Pb(111) on CaWO4(001) (scheelite structure) was studied in r²SCAN+rVV10, where its equilibrium interfacial distance d0 equals 2.89 Å.